Simulation summary

In2IF2 (I4/mmm)
functional: r2SCAN+rVV10
cell volume per atom: 21.4 A^3/atom